DFT results

1. monoclinic In<sub>4</sub>HgSeTe<sub>2</sub> [P2/m, No. 10], Ga incorporated on the Hg sublattice, substituted fraction x = 1/4: r²SCAN lattice constant a 7.261 Å, lattice constant b 4.348 Å, lattice constant c 7.556 Å, mean distance from the doped site to its 6 nearest neighbours 2.844 Å, change in volume per atom -1.006 %